Formula  Case  Theory  Result
α-cristobalite SiO₂(101) surface with 4.9 single silanols/nm²  etch step (*CH2)Si(CH3)3 + HF(g) + H2O(g) → *CH3 + H2O(g) + SiF(CH3)3(g) (HF breaking the last Si-C back bond, with H2O as the proton's relay), periodic slab with a lateral area of 1.63 nm²  r2SCAN+rVV10  zero-point vibrational energy (ZPVE) correction to the barrier height from the adsorbed state -0.03 eV; transition-state ZPVE relative to that of the separated reactants 0.16 eV; ZPE contribution to E_coads of both molecules before reaction 0.19 eV; zero-point energy correction to the reaction energy from separated reactants to separated products 0.10 eV
(110) surface of germanium with every outermost atom terminated by a single hydrogen atom  etch step (*Ge)(*GeH)2GeCl + HCl(g) → (*GeH)2GeCl2 + *GeH (HCl breaking the Ge-Ge back bond), periodic slab with a lateral area of 1.36 nm²  r2SCAN+rVV10  zero-point vibrational energy (ZPVE) correction to the barrier height from the adsorbed state -0.04 eV; transition-state ZPVE relative to that of the separated reactants -0.01 eV; vibrational zero-point correction to ΔE_ads of the unreacted molecule 0.03 eV; ΔE_ZPE for forming the product from the separated reactants 0.04 eV